{"formula": "ZB gallium arsenide", "case": "As antisite on the Ga site next to a B substitutional on Ga, charge 0, atom: As with 4 As at 2.53 to 2.67 Å, part of the defect", "xc": "r2SCAN", "QTAIM atomic charge of As in the ground state [e]": 0.21, "change in As Bader charge relative to the perfect crystal [e]": 0.88}